{"compound": "Zn2HfSnO6", "space_group": "R3", "system": "at 4 GPa", "method": "rev-vdW-DF2", "remark": "doubtful", "directionally averaged hole effective mass (harmonic mean) [m₀]": 2.955}